| Compound | Case | Theory | Remark | Common logarithm of the fraction of sites occupied by the intact molecule at equilibrium at 250 °C, disregarding reactions |
|---|---|---|---|---|
| bare Ru(0001) | tetrakis(dimethylamido)hafnium adsorbed on a full inhibitor layer of butylphosphonic acid (bound by BuPO3H2 → PC4H10O3* + ½ H2; 5.7 per nm²), 1.57 nm² cell, gas at 10 Pa | transition-state theory on optB88-vdW//r2SCAN+rVV10 | not checked against measurements; the reference layer relaxed to a lower form; with estimated vibrations | -6.8 |
| amorphous TiO$_2$ film surface with an areal OH density of 4.1/nm² | tetrakis(dimethylamido)hafnium adsorbed on a full inhibitor layer of acetylacetone (enol) (bound by Hacac + OH* → C5H7O2* + H2O; 2.0 per nm²), 10 Pa gas pressure, 1.46 nm² cell | transition-state theory on HSE06-D3(BJ)//r2SCAN+rVV10 | not checked against measurements; one patch of a glass that a learned potential made; with estimated vibrations | -8.9 |
| clean molybdenum (110) surface | bis(cyclopentadienyl)dihydridomolybdenum adsorbed on a full inhibitor layer of (dimethylamino)trimethylsilane (bound by SiMe3(NMe2) → SiC5H14N* + ½ H2; 2.0 per nm²), 10 Pa gas pressure, 1.54 nm² cell | transition-state theory on rev-vdW-DF2//r2SCAN+rVV10 | not checked against measurements; it binds more strongly between the inhibitors; rates may be too high at low temperature; with estimated vibrations | -8.5 |
| amorphous Al$_2$O$_3$ film surface with an areal OH density of 7.2/nm² | bis(ethylcyclopentadienyl)ruthenium adsorbed, 10 Pa gas pressure, 1.11 nm² cell | transition-state theory on optB88-vdW//r2SCAN+rVV10 | not checked against measurements; includes a surface proton's move; one patch of a glass that a learned potential made; the slab has a lower form | -1.9 |